Simulation summary

Cs₃CuF₅ [P4/mbm], +3% uniaxial strain along [110], other dimensions held by PET-OMat-S (machine-learned potential) → energy relative to the unstrained structure 2.039 meV/atom, σ (uniaxial, tension positive) 0.869 GPa
MgZn₂PAs [P3m1] by DFT (LDA) (remark: doubtful: the gap is so narrow that the bands may be crossed or inverted) → calculated VBM–CBM gap 0.10 eV
InSbSTe₂, nanosheet by HSE03 (remark: doubtful) → valence band maximum below the vacuum level 5.90 eV
MnFe₂Si [R3̄m], +1.5% biaxial strain in the (11-20) plane, other dimensions held by DFT-PBE (remark: doubtful) → density of states within about 0.4 eV of the Fermi energy 0.755 states/eV per atom, largest atomic spin magnetic moment 2.605 Bohr magnetons, energy relative to the unstrained structure 7.871 meV/atom, average of the two in-plane principal stresses (tension taken as positive) 7.543 GPa
SnSi₆C₇ [R3m], at 2 GPa by GFN1-xTB (tight binding) → calculated VBM–CBM gap 1.82 eV
WTiTe₄, nanosheet by r²SCAN+rVV10 (remark: doubtful) → workfunction 4.95 eV
YInAl2O6 [R32], -1% biaxial strain in the (0001) plane by PET-OMAD-S+D3(BJ) (machine-learned potential) → energy relative to the unstrained structure 3.088 meV/atom, average of the two in-plane principal stresses (tension taken as positive) -5.109 GPa
LaAsAl2O6 [R32] by DFT-r2SCAN → volume 10.4 Å3/atom
YSb₂ [P6/mmm] by DFT (LDA) (remark: doubtful) → density of states within about 0.2 eV of the Fermi energy 0.763 states/eV per atom, average Fermi velocity 5.850 10⁵ m/s
ordered H₂Mg₀.₅Zn₀.₅O₂ [C2/m] by PBE+D3(BJ) (remark: doubtful) → direction-averaged hole mass mh (harmonic mean) 1.333 m_e
InAl2As3 [P3m1] by PET-MAD-S 1.6 (machine-learned potential) → volume 24.7 Å3/atom
HfSc3N4 [Pm-3m], -1.5% uniaxial strain along [001] by DFT-PBE → crystallographic density Dx 6.735 g/cc, average nearest-neighbor distance ⟨dNN⟩ 2.222 Å, minimum first-shell distance around Hf 2.222 Å, first-shell Hf bond distance (max.) 2.263 Å, strain averaged over the two transverse directions 0.314 %
ordered Sc₀.₅Al₀.₅N [P4/mmm] by DFT-PBEsol (remark: without LO-TO splitting) → highest Γ-point phonon frequency 630 cm-1
BaAg₂GeS₄ [I4̄2m], +3% biaxial strain in the (001) plane, other dimensions held by DFT-PBEsol (remark: doubtful: the gap is so narrow that the bands may be inverted) → electron effective mass m* 0.19 m_e
Zn5C2Te [P-62m], -3% biaxial strain in the (0001) plane by PBE+D3 → volume 15.6 Å3/atom
CuZr [Cm], -1% biaxial strain in the (001) plane by DFT-r2SCAN → volume 17.2 Å3/atom
hexagonal close-packed Tm, +3% biaxial strain in the (0001) plane by CHGNet 0.3.0 (machine-learned potential) → energy relative to the unstrained structure 10.99 meV/atom, average of the two in-plane principal stresses (tension taken as positive) 1.880 GPa
ordered Ta₀.₅Nb₀.₅WS₄ [Pmm2], +4.5% biaxial strain in the (010) plane by PBE+D3(BJ) → volume 19.5 Å3/atom
Li₂SrNb₂O₇ [Cmcm], +1.5% biaxial strain in the (001) plane by DFT-PBE → energy relative to the unstrained structure 3.359 meV/atom, average of the two in-plane principal stresses (tension taken as positive) 3.068 GPa
ordered Cd₀.₅Hg₀.₅S₀.₅Se₀.₅ [R3m], +0.8% uniaxial strain along [0001] by DFT-PBEsol (remark: without LO-TO splitting) → highest Γ-point phonon frequency 254 cm-1
TiRuIrAl [P4mm], +2% uniaxial strain along [110] by DFT-PBEsol → min. optical phonon freq. at Γ (imag. as negative) 136.7 cm-1
Zr₅SiN₈ [I4̄] by DFT-PBE (remark: doubtful: it includes the strain energy of another functional's geometry) → E_f -1.25 eV/atom
Y₂SSe₂ [P6̄m2], +1% biaxial strain in the (0001) plane by SCAN → volume 30.2 Å3/atom
CaPd₂P₂ [I4/mmm] by PET-OMat-S (machine-learned potential) (remark: without LO-TO splitting) → highest Γ-point phonon frequency 424 cm-1